Crystal; Symmetry; Functional; Remark; Formation energy [eV per atom]; experimental value
CdHg2Se3; Cmc21; MACE-MPA-0+D3(BJ) (machine-learned potential); -; -0.32; -
CoBiS; Pmn21; HSE06; -; -0.17; -
Ca2CdSbBi; Cmc21; PBEsol; -; -0.76; -
GaNaCs2I4; P2/m; PBEsol; -; -1.28; -
3R-WSe2; -; r2SCAN+D3(BJ); -; -0.62; WSe2 (P63/mmc): formation enthalpy -185.5 kJ/mol (powder, 298.15 K, fluorine combustion calorimetry)
Ge4Sn2SiC; Pm; MS-B86bl; doubtful: it includes the strain energy of another functional's geometry; 0.42; -
Au7RhTi4; C2/m; r2SCAN; -; -0.33; -
VTi2C2Si; P63mc; HSE06; doubtful: it includes the strain energy of another functional's geometry; -0.87; -
RhMoNbTa; F-43m; PBEsol; -; -0.25; -
YPd2As2; P-3m1; PBEsol; -; -0.82; -
W2CuCS2; P3m1; LDA; doubtful: it includes the strain energy of another functional's geometry; -0.27; -
FeB-type ZrGe; -; TM; doubtful: it includes the strain energy of another functional's geometry; -0.97; -
SrCaAg2; Fm-3m; r2SCAN+SOC; -; -0.24; -
Sn3InN; Pm-3m; r2SCAN+rVV10; -; 0.47; -
Zn8SeTe7; P3m1; AM05; doubtful: it includes the strain energy of another functional's geometry; -0.43; -
BiSO3F; P21/m; r2SCAN; -; -1.55; -
SnAuAs; P3m1; PET-OMAD-S (machine-learned potential); -; -0.03; -
SnCoCuAu; P3m1; LDA; -; 0.14; -
Ca3SeC3; P-6m2; r2SCAN; -; -0.82; -
CaLaSi4; P6/mmm; rSCAN; doubtful: it includes the strain energy of another functional's geometry; -0.49; -
Zn3Hg3Mg2Se8; P3m1; optB88-vdW; doubtful: it includes the strain energy of another functional's geometry; -0.60; -
Pt4MoHf; Pmmm; r2SCAN; -; -0.71; -
Ga3ScO6; R-3; PBEsol; -; -2.22; -
InAg2Lu; Fm-3m; WC; doubtful: it includes the strain energy of another functional's geometry; -0.36; -
PdFe4Hf; F-43m; MS1; -; -0.23; -
Ti3AlB; Pm-3m; PET-OMat-S (machine-learned potential); -; -0.40; -
AuRhNb6; Pm-3; SevenNet-l3i5 (machine-learned potential); -; -0.17; -
MnGeN2; P63/mmc; PBEsol; -; -0.02; -
SnCu2Sb; R3m; r2SCAN; -; 0.17; -
Au2La2SbP; P3m1; PET-OMat-S (machine-learned potential); -; -0.95; -
LiAgSc2Te4; I-4; MS2; doubtful: it includes the strain energy of another functional's geometry; -0.85; -
SiP; P63/mmc; r2SCAN+D3(BJ); -; 0.11; SiP (Cmc21): formation enthalpy -61.9 kJ/mol (298 K)